Calculated properties

| formula | symmetry | method | remark | formation energy [eV per atom] |
|---|---|---|---|---|
| Cd2Ni3Ti3Si | Amm2, no. 38 | WC | doubtful: it includes the strain energy of another functional's geometry | -0.34 |